DFT results

| crystal | space group | case | functional | result |
|---|---|---|---|---|
| MgMnSe2 | P-4m2 | at 3 GPa | PBEsol+SOC | largest atomic spin magnetic moment 4.241 μ_B; maximum magnitude of the site-projected orbital moment 0.013 μ_B |
| Ta4RhSi | I422 | - | PBEsol+DMFT | largest paramagnetic-state d-shell local moment at long times 0.032 μ_B; maximum equal-time d-shell moment 1.266 μ_B; quasiparticle mass renormalization 1.007 |